{"formula": "Hg2SSe", "sg": "#115", "case": "+1% biaxial strain in the (001) plane", "xc": "MACE-MPA-0 (machine-learned potential)", "strain energy [meV atom⁻¹]": 0.587, "average in-plane stress (tensile positive) [GPa]": 0.320}
{"formula": "SnGe", "sg": "#166", "case": "-3% biaxial strain in the (11-20) plane", "xc": "GFN1-xTB (tight binding)", "volume per atom [Å^3/atom]": 28.0}
{"formula": "MgCd2ZnTe4", "sg": "#47", "case": "at 3 GPa", "xc": "LDA (VWN)", "electronic density of states near the Fermi level (within about 0.2 eV) [states/eV per atom]": 0.387}
{"formula": "Cu2ClBr", "sg": "#38", "xc": "PBE", "calculated band gap [eV]": 0.00}
{"formula": "Pb3GeSn2", "sg": "#8", "xc": "r2SCAN", "calculated density [g/cm³]": 7.114, "mean nearest-neighbor separation [Å]": 2.773, "unit-cell edge length a [Å]": 15.53, "lattice constant b [Å]": 4.648, "unit-cell parameter c [Å]": 6.673, "β angle of the conventional unit cell [°]": 115.4}
{"formula": "Cr2WMoN4", "sg": "Pmm2", "case": "+0.75% biaxial strain in the (001) plane", "xc": "r2SCAN", "electronic density of states near the Fermi level (within about 0.2 eV) [states/eV per atom]": 0.422, "spin polarisation of the electronic states near the Fermi level [%]": 68.64, "highest spin moment of any atom [Bohr magnetons]": 2.303}
{"formula": "LiSbO2", "sg": "#156", "xc": "PBE+D3(BJ)", "volume per atom [Å^3/atom]": 14.8}
{"formula": "TiSnS2Se2", "sg": "#156", "case": "-3% biaxial strain in the (0001) plane", "xc": "MACE-MPA-0+D3(BJ) (machine-learned potential)", "volume per atom [Å^3/atom]": 21.2}
{"formula": "As2Te3", "sg": "#12", "case": "+1.6% uniaxial strain along [100], other dimensions held", "xc": "PBE+D3(BJ)", "remark": "doubtful: the gap is so narrow that the bands may be inverted", "average electron effective mass [m_0]": 0.17, "experimental value": "unstrained As2Te3 (C2/m): electron mass 0.36 m_e (300 K)"}
{"formula": "Sb", "sg": "#221", "xc": "r2SCAN+SOC", "electronic density of states near the Fermi level (within about 0.4 eV) [states/eV per atom]": 0.456}
{"formula": "Bi5SbSe2Te7", "sg": "#156", "case": "+0.5% biaxial strain in the (0001) plane", "xc": "r2SCAN+D3(BJ)", "volume per atom [Å^3/atom]": 33.3}
{"formula": "Cs2LiBiBr6", "sg": "#225", "xc": "GLLB-SC", "calculated band gap [eV]": 4.83}